Computed values

| Formula | Symmetry | System | Method | Result |
|---|---|---|---|---|
| RbMnCl3 | Pm-3m | - | PBEsol | total magnetic moment per atom 0.00 μB/atom |
| Ca₂MnI₆ | No. 162 | 2 GPa | rev-vdW-DF2 | length of lattice vector a 7.322 angstrom; unit-cell parameter c 6.638 angstrom; volumetric mass density 4.831 g/cc; average nearest-neighbor distance 2.933 angstrom; minimum first-shell distance around I 2.898 angstrom; largest I–ligand distance in the first coordination shell 3.056 angstrom |